compound, space group, theory, result
FeNiAs4, P2/m, r²SCAN, intraband plasma frequency 3.03 eV; square root of the mean-square Fermi velocity 5.55 ×10⁵ m/s; ρ·λ 31.4 ×10⁻¹⁶ Ω m²; plasma frequency along the direction where it is lowest 1.35 eV; max. plasma freq. 4.66 eV; resistivity–mean free path product along the best axis 14.1 ×10⁻¹⁶ Ω m²
Ba2Pt4InGa3, P-4m2, r²SCAN, intraband plasma frequency 4.55 eV; square root of the mean-square Fermi velocity 6.03 ×10⁵ m/s; ρ·λ 14.9 ×10⁻¹⁶ Ω m²; plasma frequency along the direction where it is lowest 3.01 eV; max. plasma freq. 5.14 eV; resistivity–mean free path product along the best axis 11.5 ×10⁻¹⁶ Ω m²
NiZnP, F-43m, r²SCAN, intraband plasma frequency 6.52 eV; square root of the mean-square Fermi velocity 7.22 ×10⁵ m/s; ρ·λ 8.53 ×10⁻¹⁶ Ω m²
CrRh2, P63/mmc, r²SCAN, intraband plasma frequency 5.94 eV; square root of the mean-square Fermi velocity 5.04 ×10⁵ m/s; ρ·λ 7.56 ×10⁻¹⁶ Ω m²; plasma frequency along the direction where it is lowest 2.27 eV; max. plasma freq. 7.09 eV; resistivity–mean free path product along the best axis 5.49 ×10⁻¹⁶ Ω m²
Fe6Ni5Pt, Cmmm, r²SCAN, intraband plasma frequency 6.25 eV; square root of the mean-square Fermi velocity 5.34 ×10⁵ m/s; ρ·λ 8.26 ×10⁻¹⁶ Ω m²; plasma frequency along the direction where it is lowest 6.08 eV; max. plasma freq. 6.52 eV; resistivity–mean free path product along the best axis 7.36 ×10⁻¹⁶ Ω m²
RhCu2Zn5, I4/mmm, r²SCAN, intraband plasma frequency 6.42 eV; square root of the mean-square Fermi velocity 8.94 ×10⁵ m/s; ρ·λ 11.0 ×10⁻¹⁶ Ω m²; plasma frequency along the direction where it is lowest 5.07 eV; max. plasma freq. 6.99 eV; resistivity–mean free path product along the best axis 9.38 ×10⁻¹⁶ Ω m²
Ca4Pt3Bi8, P-4m2, r²SCAN+rVV10, intraband plasma frequency 4.39 eV; square root of the mean-square Fermi velocity 6.37 ×10⁵ m/s; ρ·λ 18.7 ×10⁻¹⁶ Ω m²; plasma frequency along the direction where it is lowest 1.62 eV; max. plasma freq. 5.25 eV; resistivity–mean free path product along the best axis 13.5 ×10⁻¹⁶ Ω m²
Hf3Ru3Ge2Si, P-62m, r²SCAN, intraband plasma frequency 4.02 eV; square root of the mean-square Fermi velocity 5.09 ×10⁵ m/s; ρ·λ 16.4 ×10⁻¹⁶ Ω m²; plasma frequency along the direction where it is lowest 1.84 eV; max. plasma freq. 6.45 eV; resistivity–mean free path product along the best axis 6.83 ×10⁻¹⁶ Ω m²
Cr4Ir5Zn, P4/mmm, r²SCAN, intraband plasma frequency 3.94 eV; square root of the mean-square Fermi velocity 2.89 ×10⁵ m/s; ρ·λ 10.6 ×10⁻¹⁶ Ω m²; plasma frequency along the direction where it is lowest 2.52 eV; max. plasma freq. 4.49 eV; resistivity–mean free path product along the best axis 8.33 ×10⁻¹⁶ Ω m²
ZrTi3Fe4, P4/mmm, r²SCAN, intraband plasma frequency 5.29 eV; square root of the mean-square Fermi velocity 5.01 ×10⁵ m/s; ρ·λ 9.48 ×10⁻¹⁶ Ω m²; plasma frequency along the direction where it is lowest 5.27 eV; max. plasma freq. 5.30 eV; resistivity–mean free path product along the best axis 9.44 ×10⁻¹⁶ Ω m²
Y2Pt6B, R-3m, r²SCAN, intraband plasma frequency 3.64 eV; square root of the mean-square Fermi velocity 6.35 ×10⁵ m/s; ρ·λ 24.9 ×10⁻¹⁶ Ω m²; plasma frequency along the direction where it is lowest 3.22 eV; max. plasma freq. 4.36 eV; resistivity–mean free path product along the best axis 18.3 ×10⁻¹⁶ Ω m²
LaAuZn, P63/mmc, r²SCAN, intraband plasma frequency 4.25 eV; square root of the mean-square Fermi velocity 5.20 ×10⁵ m/s; ρ·λ 15.7 ×10⁻¹⁶ Ω m²; plasma frequency along the direction where it is lowest 4.18 eV; max. plasma freq. 4.29 eV; resistivity–mean free path product along the best axis 15.5 ×10⁻¹⁶ Ω m²
La2MgIr3Ge4, P-4m2, r²SCAN, intraband plasma frequency 3.74 eV; square root of the mean-square Fermi velocity 4.40 ×10⁵ m/s; ρ·λ 16.5 ×10⁻¹⁶ Ω m²; plasma frequency along the direction where it is lowest 2.01 eV; max. plasma freq. 4.36 eV; resistivity–mean free path product along the best axis 12.6 ×10⁻¹⁶ Ω m²
MnFeCoGa, Pmmm, r²SCAN, intraband plasma frequency 4.12 eV; square root of the mean-square Fermi velocity 4.04 ×10⁵ m/s; ρ·λ 13.1 ×10⁻¹⁶ Ω m²; plasma frequency along the direction where it is lowest 3.56 eV; max. plasma freq. 4.64 eV; resistivity–mean free path product along the best axis 10.1 ×10⁻¹⁶ Ω m²
CaCuZn2, R3m, r²SCAN, intraband plasma frequency 6.54 eV; square root of the mean-square Fermi velocity 8.78 ×10⁵ m/s; ρ·λ 10.8 ×10⁻¹⁶ Ω m²; plasma frequency along the direction where it is lowest 4.25 eV; max. plasma freq. 7.42 eV; resistivity–mean free path product along the best axis 8.79 ×10⁻¹⁶ Ω m²
ZrCo3B, Pm-3m, r²SCAN, intraband plasma frequency 1.50 eV; square root of the mean-square Fermi velocity 1.73 ×10⁵ m/s; ρ·λ 47.6 ×10⁻¹⁶ Ω m²